Calculated properties

## LiIr₃ (Imm2), (100) facet, t_film = 8.0 Å
DFT (PBEsol) results
work function: 4.54 eV